Simulation summary

| crystal | case | theory | remark | result |
|---|---|---|---|---|
| formation of CHOH* and O* from HCOOH* on the Ru(0001) slab with EtCp preadsorbed at a surface density of 1.3 nm⁻² | surface cell area 1.59 nm² | harmonic transition-state theory on RPBE//rev-vdW-DF2 | - | log10 of the forward rate constant in s⁻¹ (200 °C) 2.5; log10 of the forward rate constant in s⁻¹ (300 °C) 4.2; log10 of the forward rate constant in s⁻¹ (400 °C) 5.4 |
| Mo(CH2CHCH2)(CH2CHCH)* → Mo(CH2CHCH2)* + CH2CHCH* on Mo(110) | - | harmonic transition-state theory on optB88-vdW//rev-vdW-DF2 | the same calculation in rev-vdW-DF2 missed its lab check on barriers; the barrier may be too low, as DFT didn't follow the whole path | log10 of the forward rate constant in s⁻¹ (200 °C) 3.7; log10 of the forward rate constant in s⁻¹ (300 °C) 5.3; log10 of the forward rate constant in s⁻¹ (400 °C) 6.4; log10 of the backward rate constant in s⁻¹ (300 °C, per site at unit coverages) 5.3 |